Calculated properties

| formula | symmetry | theory | calculated band gap [eV] |
|---|---|---|---|
| Ca2GeO4 | Fddd | HSE | 5.40 |
| B4AsP3 | Cm | DD-r²SCANH | 1.78 |
| Cs2NaTaSe4 | I-42m | HSE | 2.94 |
| RbSnSb | P3m1 | MS2 | 0.30 |